DFT results

Ga4In2Se3S3, nanosheet, +1.5% uniaxial strain along a shortest lattice vector; HSE06@PBE; calculated minimum direct energy gap 2.833 eV